formula	symmetry	system	theory	remark	result
freestanding 6-cation-layer (100) slab cleaved from bulk C2/m β-Ga2O3	-	2×1 slab with HF adsorbed on both sides, 4 per 35 Å² on each, indexed to a 12.2 × 3.0 × 5.8 Å cell	r2SCAN+rVV10	not checked against measurements	bond length averaged over cation layer 1 as counted from each of the two surfaces 1.903 Å; bond length averaged over cation layer 2 as counted from each of the two surfaces 1.930 Å; bond length averaged over cation layer 3 as counted from each of the two surfaces 1.929 Å
a-SiO2 with a surface OH coverage of 4.1 per nm²	-	reaction O-[C5H15N2Si]* + MoCl5 → O-MoCl4* + [C5H15N2Si]Cl at a full inhibitor layer of tris(dimethylamino)(methyl)silane (bound by SiMe(NMe2)3 + H* → SiC5H15N2* + C2H7N; 1.4 per nm²), cell footprint 1.45 nm², gas pressure set to 10 Pa	transition-state theory on HSE06-D3(BJ)//r2SCAN+rVV10	not checked against measurements; its electronic state is in doubt; one patch of a glass that a learned potential made; the adsorbed precursor is ionized, so this holds only at about one per cell; the slab has a lower form; with estimated vibrations	base-10 logarithm of the unimolecular rate constant from the adsorbed state in s⁻¹ at 400 °C -2.2
triclinic ordered Hf0.5Zr0.5O2	P-1, No. 2	Al interstitial, ordered alloy, at the chemical-potential limit that minimizes the defect formation energy, μ_Al = -0.49 eV referenced to the element	r2SCAN with HSE06 band edges	a lower state may be missing; not checked against measurements	formation energy at the VBM for charge state +3 -8.73 eV; formation energy at the VBM for charge state +2 -4.33 eV; formation energy at the VBM for charge state +1 -0.01 eV; defect formation energy E^f for a mid-gap Fermi level -0.66 eV
SiH2F-GeH3 + HO2⁻ reaction in aqueous solution (Si–Ge bond oxidation, SiGe cluster model)	-	1 M etchant, +3 explicit H2O, multi-step oxidation	r2SCAN-D4/SMD//B3LYP-D4	this method missed its lab check; no saddle was found, so a constrained structure stands in for it; in ωB97M-V/SMD it lies below a neighboring minimum, so is no barrier from that side	ΔG‡(TS1) vs. separated reactants (Si–O formation, 25 °C) 15.4 kJ/mol
amorphous indium-zinc oxide (1:3 In:Zn)	-	O atom (bonded to 2 In and 2 Zn; 2.86 Å from the defect) at an O vacancy (charge +2; the missing O was bonded to 2 In and 1 Zn; nearest metals In at 2.3 Å, Zn at 2.3 Å, In at 2.7 Å, Zn at 2.8 Å and Zn at 2.9 Å)	HSE06 on r2SCAN geometries	such values missed their lab check; a learned potential made the glass; the sign means little, as η is near 1	C_Q(¹⁷O) -2.48 MHz
pristine molybdenum (110) substrate	-	C atom (bonded to H and 2 C, and to Mo of the surface) of intact adsorbed (benzene)(1,3-cyclohexadiene)ruthenium, 0.89 nm⁻² coverage	RPBE ΔSCF on r2SCAN+rVV10 geometries	not checked against measurements; partly dissociated, with a bond stretched by over 18%	core-level C 1s binding-energy shift (relative to C bonded to H, 2 C and Ru in gaseous Ru(C6H6)(chd), 1.42, 1.42 and 2.21 Å from its heavy neighbours, after adding the adsorbate-free surface's work function) -2.16 eV
the aqueous equilibrium [In(C3H4N2)(H2O)5]³⁺ ⇌ [In(C3H4N2)(OH)(H2O)4]²⁺ + H⁺	-	ligand, in any protonation state: pyrazole	ωB97M-V/C-PCM//B3LYP-D4 with no outer waters and a literature proton hydration energy	the same calculation in ωB97M-V/SMD missed its lab check; a structure keeps a stray imaginary mode	−log Ka at 25 °C -8.6
CH3OH* on Ir(211)	-	-	detailed balance with unit sticking on rev-vdW-DF2	this method missed its lab check on binding energies	lg(k_des/s⁻¹) at T = 200 °C 7.1; lg(k_des/s⁻¹) at T = 300 °C 8.6; lg(k_des/s⁻¹) at T = 400 °C 9.6
P21/c monoclinic phase of HfO2 with Ba dopants at 3.12% of cation sites and charge-neutralizing O vacancies at 1.56% of sites	-	in-plane lattice fixed to the polar phase's (111) plane at 0% biaxial strain, most stable orientation of this phase, one Hf31BaO63 special quasirandom structure	DFT-LDA	not checked against measurements	average clamped static dielectric constant 23.1; low-frequency clamped dielectric constant normal to the film, long axis at about 55° and twofold axis at about 55° to the normal, normal within its acute angle 19.7; direction-averaged optical permittivity 4.94; smallest principal component of the clamped static dielectric tensor 16.0; intermediate principal static κ at fixed strain 21.4; maximum principal static dielectric constant, strain-clamped 31.7
hydroxylated wurtzite ZnO(0001), with 5.6 bridging OH per nm²	-	band of the symmetric Si-C stretch of CH3 bonded to Si (one mode per cell) at the reacting site after the step O-H* + SiMe3(NMe2) → O-SiMe3* + HNMe2, 1.1 nm² cell	rev-vdW-DF2	not checked against measurements; the slab has an unscreened polarization field; the product may have lower forms	out-of-plane IR intensity per cell 0.0 km/mol
alpha-Al2O3	R-3c	Br on O's site, charge +1, no free-carrier scattering, 1e20 defects/cm³, averaged over directions	r2SCAN + T-matrix and Boltzmann transport	this method missed its lab check on dopants that give free carriers; the defect's scattering is probably a little low	κph at T = 200 K 46.6 W m⁻¹ K⁻¹; κph at T = 400 K 21.5 W m⁻¹ K⁻¹; κph at T = 600 K 14.8 W m⁻¹ K⁻¹
bixbyite indium(III) oxide	-	F interstitial paired with the F interstitial, charge -1, spin 1/2, about C1 symmetry, nucleus: In with 6 O at 2.07 to 2.21 Å, 2.13 Å from the atom with the most spin	HSE	-	e²Qq/h of ¹¹⁵In 179 MHz; ηQ 0.58; ∫(ρ↑ − ρ↓) dV over the atom's Voronoi cell -0.005 electrons; s-orbital spin population in the atom's PAW sphere -0.004 electrons; atomic p spin population ρp (PAW sphere) -0.006 electrons
isolated slab with 6 metal-atom layers built from bulk P21/c HfO2 in the (-111) orientation	-	Hf-site Mg doping at mid-thickness, 1 Mg and 1 vacant O site per 44 Å² of film, uncapped	r2SCAN on r2SCAN+rVV10 geometries	not checked against measurements	solution energy (taking up rock-salt MgO and giving off monoclinic HfO2) 2.05 eV per Mg; abs. change in face-to-face E_vac offset (doped vs. undoped) 0.20 eV
low-density amorphous structure of InGaZnO4 at 5.53 grams per cubic centimetre	-	O atom (neighbours Zn at 1.85 Å (which has 3 O), Ga at 1.91 Å (4 O), In at 2.21 Å (6 O), In at 2.41 Å (6 O); 2.69 Å from the defect) at interstitial H (charge 0; as H on metal; nearest metals Zn at 1.8 Å, Zn at 1.8 Å, Zn at 2.8 Å, Ga at 3.1 Å and Ga at 3.1 Å)	r²SCAN	a learned potential made the glass; the structure isn't a minimum in HSE06; this form is never the stable one in HSE06	¹⁷O Fermi contact term -14.6 MHz; ¹⁷O hyperfine coupling Axx (smallest-magnitude principal value) -3.7 MHz; ¹⁷O hyperfine tensor eigenvalue of second-largest magnitude -3.8 MHz; ¹⁷O HFC tensor principal value of greatest magnitude -36.4 MHz
monoclinic zirconium dioxide	-	Zn interstitial, using elemental reference phases for the atomic chemical potentials	rev-vdW-DF2 with HSE06 band edges	a lower state may be missing; not checked against measurements	defect formation energy E^f for a mid-gap Fermi level 1.60 eV; preferred defect charge q with the electron chemical potential at mid-gap 2 e
the gas-phase reaction HN(CH3)2 + cyclo[NHSiH2NHSiH2] → CH3N(CH3)SiH2NHSiH2NH2	-	second reactant: a molecular model of a silazane ring of two Si; surface modeled: silicon nitride	ωB97X-D3(BJ)	a structure keeps a stray imaginary mode	internuclear distance of the reacting Si–N bond in the second reactant 1.73 Å; Mayer bond order (MBO) of the reactive Si–N bond in the second reactant 1.05; q_Hirshfeld(Si) at the reaction site in reactant 2 0.42 e
8-formula-unit anatase TiO2 cell containing 1 substitutional Y_Ti and 1 interstitial H_i	-	lowest-energy configuration in the search, zero-stress geometry, symmetry P1, a ≤ b along the parent anatase axes, single-domain crystal at constant strain, 0 K	GGA-PBEsol	the same calculation in r2SCAN+rVV10 missed its lab check; the cell is polar, so this may be a frozen ferroelectric's response	large-signal permittivity along b over ±1 MV/cm 75.6; induced polarization along b at 1 MV/cm (stiffer sense) 5.62 μC/cm²; stored energy density ∫E dP from 0 to 1 MV/cm along b, on the stiffer side of the P–E curve 2.44 J/cm³; induced polarization along b at 1 MV/cm for the field polarity with the larger response 7.59 μC/cm²; stored energy density at 1 MV/cm along the b axis for the softer field polarity 3.04 J/cm³
gaseous InMe(NH2)2	-	name: diamido(methyl)indium	PBE0-D3(BJ)//ωB97X-D3(BJ)	not checked against measurements	vertical ionization energy 8.35 eV; AEA 0.32 eV; vertical detachment energy of the anion 1.05 eV
gaseous AlEt2⁺	-	singlet, cation of: diethylaluminium	ωB97X-D3(BJ)	-	zero-point vibrational energy 3.548 eV
Mo(110)/a-SiO2/Mo(110) (+1.8 O/nm²)	-	O atom (bonded to 1 Si at 1.65 Å and 3 Mo at 2.17 to 2.44 Å; 1.5 Å into the amorphous SiO2 from the electrode's outer plane) in a stack	LAK ΔSCF on r2SCAN geometries	atoms' shifts narrowly missed their lab check; one small model of the interface; the stack has a lower, rebuilt form; the shift's zero is unsure by a few tenths of an eV	O 1s binding energy shift relative to the average in amorphous SiO2 at 3 to 5.5 Å from the metal -0.85 eV
clean GaAs(110) surface	-	Hf atom (in C6H18HfN3; bonded to 3 N, and to 2 As of the surface) of the adsorbed product of the step Hf(NMe2)4 → Hf(NMe2)3* + NMe2*, 0.74 nm⁻² coverage	PBEsol ΔSCF on r2SCAN+rVV10 geometries	not checked against measurements; the product may have lower forms; less sure, as electrons probably drifted into a level that the hole pulls down; less sure for a transition metal in a compound	Hf 4f7/2 core-level binding energy shift relative to hafnium bonded to 4 nitrogen atoms in gas-phase tetrakis(dimethylamido)hafnium 0.59 eV
rutile TiO2 with 1 Ge for Ti in 8 formula units	-	(001) film at +2% biaxial strain, space group P1, the ideal rutile cell's axes a ≤ b, single domain at 0 K and fixed strain	GGA-PBEsol	the same calculation in r2SCAN+rVV10 missed its lab check; functionals disagree on whether it's polar; the cell is polar, so this may be a frozen ferroelectric's response; undoped rutile TiO2 comes out much too soft	mean zero-frequency dielectric permittivity ε(0) 326; static relative permittivity along the film normal 229; static k-value in the a direction 363; static permittivity εb 386; static relative permittivity along the c axis 229
Ru(PF3) adsorbed on Al-terminated RuAl(100)	-	-	optB88-vdW//rev-vdW-DF2	the same calculation in rev-vdW-DF2 missed its lab check	formation energy relative to Ru(s), HF(g), PH3(g) and H2(g) -2.08 eV
the aqueous cleavage of the Si-N bond of Si(NHSiH3)2(NH2)-NHSiH3 (a cluster model of silicon nitride) by HF2⁻	-	3 further explicit waters, etchant at 1 mol/L, associative path	LC-ωPBE-D3(BJ)/SMD//B3LYP-D4	this method missed its lab check; the change with temperature is unreliable; probably overstates the barrier, as another protonated group would leave first; ωB97M-V's Si-N barriers are far below those from measured etch rates	log₁₀(k_TST/s⁻¹) per bond (80 °C, [etchant] = 1 M) 1.8
atomic Cl adsorbed on bare NiO(100)	-	coverage 0.73 per nm²	rev-vdW-DF2//r2SCAN+rVV10	not checked against measurements; no Hubbard U	Ead (negative values indicate attraction to the surface) -2.77 eV; Ead referenced to 0.5 Cl2 -1.35 eV
gaseous TiCl3I⁺	-	doublet, cation of: trichloroiodotitanium	ωB97X-D3(BJ)	-	Hirshfeld spin population ρ_spin(I) 0.92
amorphous In-Ga-Zn-O (In:Ga:Zn = 2:2:1)	-	O atom (bonded to 2 In and 1 Ga; 2.14 Å from the defect) at interstitial H (charge -1; as a hydroxyl; nearest metals Ga at 2.7 Å, In at 2.7 Å, In at 2.8 Å, In at 2.9 Å and In at 3.1 Å)	HSE06 on r2SCAN geometries	such values missed their lab check; a learned potential made the glass; metals trap two of the electrons, and in HSE06 such forms are almost never as stable as charge +1	C_Q(¹⁷O) 5.61 MHz
pair of neutral Ne and Sb atoms in vacuum	-	zero of energy at infinitely separated atoms, lowest electronic state obtained	scalar-relativistic CCSD(T)	not checked against measurements	E_int at R = 0.5 Å 1002.6 eV; E_int at R = 0.6 Å 570.8 eV; E_int at R = 0.7 Å 348.4 eV; E_int at R = 0.8 Å 223.9 eV; E_int at R = 0.9 Å 144.1 eV; E_int at R = 1 Å 90.35 eV
unpassivated silicon (100) in the p(2×2) tilted-dimer structure	-	In atom (bonded to 3 C, and to Si of the surface) of intact adsorbed InMe3, 0.85 nm⁻² coverage	r2SCAN on r2SCAN+rVV10 geometries	at best metastable, as a reacted form is lower	In Bader charge (ground state) 1.11 e; Bader charge on core-ionised In, counting the hole's positive charge 1.39 e; increase in the adsorbate's Bader electron population with the core hole (an overestimate of the charge transfer) 0.33
gaseous hafnium tetrabromide (HfBr4)	-	Hf atom (bonded to 4 Br), free gas-phase molecule	RPBE ΔSCF on r2SCAN+rVV10 geometries	its lab check passed, but lacked some of these elements; less sure for a transition metal in a compound	Hf 4f7/2 CLS relative to Hf coordinated to 4 Cl in an isolated HfCl4 molecule -0.44 eV
gas-phase ion-pair formation e⁻ + MoOCl(NEt2) → MoCl(NEt2)⁺ (rearranged) + O⁻ + e⁻	-	-	B2GP-PLYP-D3(BJ)//ωB97X-D3(BJ)	not checked against measurements; a ground state's spin is unsure	minimum energy thermochemically required for the reaction at 0 K 12.00 eV
metal–insulator–metal stack of o-Hf0.5Zr0.5O2 and two W(001) contacts, enriched in oxygen by 6.0 atoms per nm²	-	O atom (bonded to 2 Zr at 2.00 to 2.20 Å and 1 W at 2.23 Å; 2.0 Å into the orthorhombic Hf0.5Zr0.5O2 from the electrode's outer plane that the polarization points towards) in a stack	r2SCAN ΔSCF	atoms' shifts narrowly missed their lab check; one small model of the interface; the stack has a lower, rebuilt form; the shift's zero is unsure by a few tenths of an eV	O 1s binding energy shift with respect to the average peak position in orthorhombic Hf0.5Zr0.5O2 at 3–5.5 Å from the metal -0.53 eV